Immm LiC(112) on Immm Sr2PdO3(001)
functional: r²SCAN+rVV10
work of separation (WoS): 0.73 J/m^2
shortest interatomic distance across the interface: 1.89 Å
interface dipole potential: 1.24 eV

amorphous SiO2/largely crystalline HfO2 with a layer of Zr-Ca oxide containing 75% Zr and 25% Ca
functional: r²SCAN
remark: a learned potential made the glass
gate threshold voltage shift: -0.308 V
Δt (thickness added to the stack): 2.509 Å
excess energy per cation over the crystalline oxide: 0.098 eV

Ge–Al0.375Ga0.625P0.9375Sb0.0625 heterointerface on a (110) ZnS0.375Se0.625 substrate
functional: HSE06+SOC
remark: this method failed a lab check: barrier for electrons
conduction-band offset (Al0.375Ga0.625P0.9375Sb0.0625 minus Ge): 0.192 eV

NbAu2 on ZnO(000-1)
functional: r²SCAN
interface energy per unit area: -0.07 J/m^2